{"compound": "copper(I) telluride", "space_group": "I41/amd", "method": "revTPSS", "remark": "doubtful", "density of states within about 0.2 eV of the Fermi level [states/eV per atom]": 0.037}
{"compound": "Pt3ZnO6", "space_group": "Cmmm", "system": "+1.5% uniaxial strain along [100]", "method": "r²SCAN", "lattice constant a [Å]": 7.233, "lattice constant b [Å]": 9.908, "lattice constant c [Å]": 3.173, "density [g/cm³]": 10.90, "mean distance to the nearest neighbour [Å]": 2.022, "shortest distance from O to its first shell of neighbours [Å]": 1.975}
{"compound": "IrPtSi2", "space_group": "P21/m", "system": "-1.2% biaxial strain in the (001) plane", "method": "GGA-PBE", "longest distance from Si to its first shell of neighbours [Å]": 2.707, "strain normal to the (001) plane [%]": 1.037}
{"compound": "Pb2TiTaO6", "space_group": "P4/mmm", "method": "DFT-LDA", "remark": "doubtful", "net moment [μB/atom]": 0.0}
{"compound": "ordered In0.5Ga0.5As0.5Sb0.5", "space_group": "R3m", "system": "-4.5% biaxial strain in the (0001) plane, other dimensions held", "method": "PBE+D3(BJ)", "density of states within about 0.2 eV of the Fermi level [states/eV per atom]": 0.137, "energy relative to the unstrained cell [meV/atom]": 46.01, "mean in-plane stress, positive in tension [GPa]": -6.139}
{"compound": "wurtzite silicon carbide", "system": "+2% biaxial strain in the (11-20) plane", "lab value": "unstrained SiC (2H wurtzite, P63mc): density = 3.2 g/cm³ (single crystal, X-ray density, X-ray diffraction); unstrained SiC (wurtzite, P63mc): a = 3.076, c = 5.048 Å (298 K)", "method": "GGA-PBEsol", "lattice constant a [Å]": 3.123, "lattice constant c [Å]": 5.158, "density [g/cm³]": 3.096, "mean distance to the nearest neighbour [Å]": 1.900, "shortest distance from Si to its first shell of neighbours [Å]": 1.900, "longest distance from Si to its first shell of neighbours [Å]": 1.933}
{"compound": "GaAl3PSbAs2", "space_group": "Amm2", "system": "+2.4% biaxial strain in the (001) plane", "method": "SevenNet-0+D3(BJ) (machine-learned potential)", "volume [Å³/atom]": 24}
{"compound": "Sc3AlO6", "space_group": "Cm", "method": "SevenNet-0 (machine-learned potential)", "volume [Å³/atom]": 12}